HSE06 predicts that Li on Al's site next to Sc on Al's site in wurtzite AlN (space group P63mc) (charge 0, spin 1, about Cs symmetry, nucleus: Al with 4 N at 1.87 to 1.91 Å, 1.91 Å from the atom with the most spin, mean of 2 alike) (remark: the isotropic part lacks core polarization) has an aluminum-27 A-tensor principal value closest to zero of -9.58 MHz, an intermediate-magnitude principal component of A(²⁷Al) of -12.1 MHz and a largest-magnitude principal value of the ²⁷Al hyperfine tensor of -12.4 MHz.